compound	space group	method	result
Ir1 La1 Sc1	Pnma	r2SCAN	Drude plasma energy ħΩ_p 2.80 eV; v_F,rms 2.69 ×10⁵ m/s; ρ·λ 18.6 ×10⁻¹⁶ Ω m²; smallest intraband plasma frequency 2.52 eV; maximum plasma frequency 3.10 eV; resistivity–mean free path product along the best axis 15.4 ×10⁻¹⁶ Ω m²
Cu8 Sc3 Zr1	P3m1	r2SCAN	CIE 1976 lightness 79; a* value -3; b* coordinate in CIELAB colour space 5; CIE 1976 a,b chroma 6